At the r2SCAN+rVV10 level, a phosphorus-for-sulfur substitution (P_S) (4-fold site) in SnS (Amm2, orthorhombic) (sublattice concentration 1/12) shows a lattice constant a of 3.868 Å, a lattice constant b of 9.459 Å, a lattice constant c of 8.328 Å, a mean distance from the doped site to its 4 nearest neighbours of 2.618 Å and a change in volume per atom of -0.849 %.
At the r2SCAN meta-GGA level, an arsenic-for-silicon substitution (As_Si) (next to 3 Ni and 6 Ta) in NiTaSi (P-62m, hexagonal) (dopant: As, 11.1%) shows a lattice constant a of 6.155 Å, a lattice constant c of 3.678 Å, a mean distance from the doped site to its 9 nearest neighbours of 2.558 Å and a change in volume per atom of 0.576 %.
According to r2SCAN meta-GGA, Sc4PdGa3 (Pmm2) has a lattice constant a of 3.527 Å, a lattice constant b of 4.189 Å and a lattice constant c of 10.47 Å.
According to r2SCAN meta-GGA, a gold-for-silver substitution (Au_Ag) in Ga2AgSe4 (P-42m, tetragonal) (sublattice concentration 1/4) has a lattice constant a of 5.321 Å, a lattice constant c of 6.270 Å, a mean distance from the doped site to its 4 nearest neighbours of 2.576 Å and a change in volume per atom of -0.441 %.
At the r2SCAN meta-GGA level, Mn substituting for V (site 1 of 3) in TiTa2V3C3 (P3m1) (1 in 12) shows a lattice constant a of 2.994 Å, a lattice constant c of 14.12 Å, a mean distance from the doped site to its 3 nearest neighbours of 2.044 Å and a change in volume per atom of -0.065 %.
According to r2SCAN meta-GGA, a germanium-for-chromium substitution (Ge_Cr) in Cr3Si (Pm-3n, cubic) (sublattice concentration 1/24) has a lattice constant a of 4.497 Å, a mean distance from the doped site to its 14 nearest neighbours of 2.640 Å and a change in volume per atom of 1.124 %.
According to r2SCAN meta-GGA, a phosphorus-for-carbon substitution (P_C) in Zr4SiC2 (Cmcm, orthorhombic) (sublattice concentration 1/8) has a lattice constant a of 3.491 Å, a lattice constant b of 11.30 Å, a lattice constant c of 11.79 Å, a mean distance from the doped site to its 6 nearest neighbours of 2.518 Å and a change in volume per atom of 2.653 %.
At the r2SCAN meta-GGA level, ordered GaP0.75As0.25 (Cc, monoclinic) shows a lattice constant a of 7.761 Å, a lattice constant b of 13.44 Å and a lattice constant c of 7.478 Å.